DFT results

RPBE//rev-vdW-DF2 run on C6H6/MoSi2(110) adlayer (tetragonal, Mo/Si-terminated substrate), 1.25 nm² surface supercell (remark: not checked against measurements) finished: ΔE_ads per adsorbate (mean, 0.8 nm^-2, negative = exothermic) = 0.30 eV, ΔE_ads per adsorbate (mean, 1.6 nm^-2, negative = exothermic) = 0.37 eV, ΔE_ads per adsorbate (mean, 2.4 nm^-2, negative = exothermic) = 0.44 eV, ΔE_ads per adsorbate (mean, 3.2 nm^-2, negative = exothermic) = 0.43 eV
r2SCAN+rVV10//rev-vdW-DF2 run on Sc(C2H5)Cl2 adsorbed on Al/Sc-terminated Al3Sc(111) (remark: the same calculation in rev-vdW-DF2 missed its lab check) finished: E_f (vs. Sc(s), CH4(g), HCl(g), H2(g)) = -4.21 eV
LAK on r2SCAN geometries run on low-density amorphous InGaZnO4 (4.75 g/cm³), O atom (bonded to 1 In, 1 Ga and 1 Zn at 1.88 to 2.07 Å), pristine, quenched model 8 (remark: such values missed their lab check; a learned potential made the glass) finished: electric quadrupole coupling constant C_Q of the O-17 nucleus = 4.99 MHz
r2SCAN run on interstitial C at the B20 CoSi(001)/Ti-terminated TiN(111) interface, most energetically favourable site, 1 impurity atom per 1.15 nm², cell matching 6:15, misorientation 0°, strain on TiN 1.5%/-2.4% (remark: an idealized interface, with no sites tried inside the TiN; the host has moments that may be an artifact; the interface was relaxed in a higher electronic state) finished: minimum C-Co distance from the solute = 1.83 angstrom, minimum C-Ti distance from the solute = 2.01 angstrom, minimum C-Si distance from the solute = 2.04 angstrom, Bader charge on the C solute atom = -1.78 e, Voronoi polyhedral volume of the C solute atom = 8.6 Å^3
PBEsol run on lutetium-doped tetragonal HfO2 (space group P42/nmc) with Lu on 12.5% of its cation sites and compensating vacancies on 3.12% of its O sites, no applied stress, one SQS realization with cell contents Hf28Lu4O62 (remark: not checked against measurements; the tetragonal cell is distorted, and is tetragonal only on average) finished: calculated band-gap energy (counting any defect levels) = 4.21 eV
r2SCAN run on InP (indium monophosphide) (F-43m, #216), compression ∥ [111], all other σij = 0 finished: (V − V0)/V0 at 23.1% strain in compression = -12.1 %, (V − V0)/V0 at 24% strain in compression = -12.6 %, (V − V0)/V0 at 26% strain in compression = -13.6 %
optB88-vdW//PBE0-D3(BJ) run on gas-phase reaction AlH2Cl → AlH2 + Cl (remark: not checked against measurements) finished: reaction enthalpy ΔrH at T = 298 K = 483.5 kJ/mol
PBE0-D3(BJ) on r2SCAN+rVV10 geometries run on amorphous GeS2, reaction S-S + HF → S-F + H-S of one molecule with one S-S bond, mean over 3 typical bonds (remark: the same calculation in r2SCAN+rVV10 missed its lab check on reaction energies; a learned potential made the glass; many such bonds gave no path) finished: E(product) − E(empty glass) − E(free molecule) = 1.26 eV